{"compound": "CaBi4Cu3O12", "space_group": "Im-3", "method": "HSE06", "largest sphere-integrated Cu moment magnitude [Bohr magnetons]": 0.69}
{"compound": "ZnFe5O8", "space_group": "I-4m2", "method": "HSE06", "largest sphere-integrated Fe moment magnitude [Bohr magnetons]": 4.05, "largest sphere-integrated O moment magnitude [Bohr magnetons]": 0.30}
{"compound": "NaMoCl6", "space_group": "P42/m", "method": "HSE06", "largest sphere-integrated Mo moment magnitude [Bohr magnetons]": 0.70}
{"compound": "SScTi", "space_group": "#129", "method": "HSE06", "largest sphere-integrated Ti moment magnitude [Bohr magnetons]": 0.79}
{"compound": "AtBr7Nb3", "space_group": "#156", "method": "HSE06", "largest sphere-integrated Nb moment magnitude [Bohr magnetons]": 0.19}
{"compound": "IrN2Sr2", "space_group": "#139", "method": "HSE06", "largest sphere-integrated Ir moment magnitude [Bohr magnetons]": 0.28}
{"compound": "CsF6KW", "space_group": "#163", "method": "HSE06", "largest sphere-integrated W moment magnitude [Bohr magnetons]": 0.96}
{"compound": "K3O9Os2Y", "space_group": "#164", "method": "HSE06", "largest sphere-integrated Os moment magnitude [Bohr magnetons]": 0.71}
{"compound": "CuMgMn4O8", "space_group": "#1", "method": "HSE06", "largest sphere-integrated Mn moment magnitude [Bohr magnetons]": 3.96, "largest sphere-integrated Cu moment magnitude [Bohr magnetons]": 0.73, "largest sphere-integrated O moment magnitude [Bohr magnetons]": 0.10}
{"compound": "NaO5TiU", "space_group": "#15", "method": "HSE06", "largest sphere-integrated U moment magnitude [Bohr magnetons]": 0.88}
{"compound": "CoF6Li2Ni", "space_group": "#146", "method": "HSE06", "largest sphere-integrated Co moment magnitude [Bohr magnetons]": 2.64, "largest sphere-integrated Ni moment magnitude [Bohr magnetons]": 1.75}
{"compound": "I5K2V", "space_group": "#5", "method": "HSE06", "largest sphere-integrated V moment magnitude [Bohr magnetons]": 1.97}